r²SCAN with HSE06 band edges run on Ba3As2O8 [#166], nitrogen atom occupying an oxygen lattice site (N_O), site 18h at 0.16 0.84 0.57, in the growth that favours it most finished: midgap formation energy = 2.74 eV
r²SCAN with HSE06 band edges run on Bi2NdO4Br [#123], bromine on the oxygen site (Br_O), in the growth that favours it most (remark: further charges may be stable) finished: midgap formation energy = 1.80 eV
r²SCAN with HSE06 band edges run on monoclinic HfO2, bromine atom occupying an oxygen lattice site (Br_O), site 4e at 0.43 0.17 0.66, in the growth that favours it most finished: midgap formation energy = 2.21 eV
r²SCAN+rVV10 with HSE06 band edges run on PdSeO3 [P21/m], interstitial Li, in equilibrium with the phases into which the crystal would decompose finished: midgap formation energy = 1.32 eV